crystal, space group, case, theory, remark, result
TaNb4N5, "Cm, #8", "substitutional oxygen on the nitrogen site (site 4 of 5), dopant: O, 6.67%", optB88-vdW, -, density of states within about 0.4 eV of the Fermi level 0.108 states/eV per atom
YRh2Ga2, "Cmme, #67", "substitutional indium on the gallium site (4-fold site), 1-in-12 replacement", HSE03, -, density of states within about 0.4 eV of the Fermi level 0.413 states/eV per atom
TiCo4Cu, "F-43m, #216", "neutral antisite titanium on the copper sublattice, supercell size: 24 atoms", r²SCAN, doubtful, density of states within about 0.4 eV of the Fermi level 0.883 states/eV per atom; spin polarisation near the Fermi level -44.02 %; net spin moment of the cell 21.15 μB; largest spin moment on one atom 1.745 μB
Zr2TiMo3N6, P312, -, r²SCAN, doubtful: the cell's symmetry or starting geometry may have kept it from a lower structure, density of states within about 0.4 eV of the Fermi level 0.339 states/eV per atom
SrPt4B, "P6/mmm, #191", "neutral platinum-site vacancy (6-fold site), supercell size: 36 atoms", BLYP, -, density of states within about 0.4 eV of the Fermi level 0.471 states/eV per atom
SrMgCu10, "Pmmm, #47", "neutral copper interstitial, supercell size: 24 atoms", MS-PBEl, -, density of states within about 0.4 eV of the Fermi level 0.332 states/eV per atom
L12 TiIr3, -, "substitutional palladium on the iridium site, 1-in-24 replacement", r²SCAN, -, density of states within about 0.4 eV of the Fermi level 0.687 states/eV per atom
Ti6CON, P42nm, -, r²SCAN, -, density of states within about 0.4 eV of the Fermi level 0.483 states/eV per atom; shear modulus (Hill average) 104.7 GPa; Young's modulus (Hill average) 267.9 GPa; Poisson's ratio (Hill average) 0.279
BaMgAg2In2, "C2/m, #12", "substitutional rubidium on the barium site, 1-in-4 replacement", r2SCAN+SOC, -, density of states within about 0.4 eV of the Fermi level 0.432 states/eV per atom
Mg2NiAg, Fm-3m, "neutral Ag vacancy, 32-atom cell", optB88-vdW, -, density of states within about 0.4 eV of the Fermi level 0.427 states/eV per atom
IrCuAl2, Cmme, "neutral Cu-on-Al antisite (14-fold site), 32-atom cell", HSE, -, density of states within about 0.4 eV of the Fermi level 0.142 states/eV per atom
TaPd5Al, "P4/mmm, #123", "neutral tantalum-site vacancy, supercell size: 28 atoms", GGA-PBEsol, -, density of states within about 0.4 eV of the Fermi level 0.353 states/eV per atom
Hf7PdN8, "Cm, #8", two widely spaced dopants, vdW-DF, doubtful: a label or description may not fit the structure that was computed, density of states within about 0.4 eV of the Fermi level 0.231 states/eV per atom
HfCuSn, "P4/nmm, #129", -, r²SCAN, -, density of states within about 0.4 eV of the Fermi level 0.386 states/eV per atom
CrIr5, "Amm2, #38", "neutral iridium-site vacancy (site 2 of 5), supercell size: 36 atoms", mBEEF, -, density of states within about 0.4 eV of the Fermi level 0.921 states/eV per atom
A15 Nb3Ge, "Pm-3n, #223", "substitutional antimony on the niobium site, 1-in-24 replacement", HSE, -, density of states within about 0.4 eV of the Fermi level 0.623 states/eV per atom
B1 TaC, -, "substitutional copper on the tantalum site, 1-in-16 replacement", HSE, -, density of states within about 0.4 eV of the Fermi level 0.278 states/eV per atom
TiCu2Al, Fm-3m, -, r2SCAN+rVV10, -, density of states within about 0.4 eV of the Fermi level 0.398 states/eV per atom
ScZr3Sn2, "P-4m2, #115", -, LDA, -, density of states within about 0.4 eV of the Fermi level 0.914 states/eV per atom
Nb4W3, "P1, #1", "neutral tungsten-site vacancy (next to 9 Nb and 5 W), supercell size: 35 atoms", HSE12, -, density of states within about 0.4 eV of the Fermi level 0.638 states/eV per atom
Zr5InPb3, "P63/mcm, #193", "substitutional germanium on the indium site, 1-in-4 replacement", r²SCAN, -, density of states within about 0.4 eV of the Fermi level 0.615 states/eV per atom
TiPd9Al2, "P4/mmm, #123", "substitutional lithium on the palladium site (site 3 of 4), 1-in-36 replacement", HSE, -, density of states within about 0.4 eV of the Fermi level 0.369 states/eV per atom
Ti2Ir2CoCuAl2, "P-4m2, #115", "neutral antisite cobalt on the iridium sublattice (site 1 of 2), supercell size: 32 atoms", GGA-PBEsol, -, density of states within about 0.4 eV of the Fermi level 0.578 states/eV per atom; spin polarisation near the Fermi level 16.25 %; net spin moment of the cell 5.047 μB; largest spin moment on one atom 1.006 μB
W2B, "I4/mcm, #140", "substitutional gallium on the tungsten site, 1-in-16 replacement", OFR2, -, density of states within about 0.4 eV of the Fermi level 0.485 states/eV per atom
Al4Zr4TeSe3, I4mm, -, GGA-PBEsol, -, density of states within about 0.4 eV of the Fermi level 0.682 states/eV per atom; energy of mixing from AlZrTe and AlZrSe in the P4/nmm structure 13.75 meV/atom
Sc2IrInO8, "Cmmm, #65", -, LDA, -, density of states within about 0.4 eV of the Fermi level 0.411 states/eV per atom
PtNi2, "I41/amd, #141", -, PBEsol+SOC, -, "density of states within about 0.4 eV of the Fermi level 1.550 states/eV per atom; largest spin moment on one atom 0.638 μB; largest orbital moment on one atom, in size 0.086 μB"
ScRh6Ga5, "C2/m, #12", -, r2SCAN+D3(BJ)-ATM, -, density of states within about 0.4 eV of the Fermi level 0.355 states/eV per atom
HfRh2Zn, "P4/mmm, #123", "neutral hafnium-site vacancy, supercell size: 32 atoms", GGA-PBEsol, -, density of states within about 0.4 eV of the Fermi level 0.321 states/eV per atom
InSn3, I4/mmm, "Ge substituting for In, 1 in 8", r²SCAN, doubtful, density of states within about 0.4 eV of the Fermi level 0.460 states/eV per atom
NiCu5Al4, P3m1, "Sn substituting for Al (site 1 of 4), 25% Sn", LDA, -, density of states within about 0.4 eV of the Fermi level 0.529 states/eV per atom
Lu5Rh3, "P63/mcm, #193", "neutral antisite rhodium on the lutetium sublattice (8-fold site), supercell size: 32 atoms", HSE, -, density of states within about 0.4 eV of the Fermi level 0.460 states/eV per atom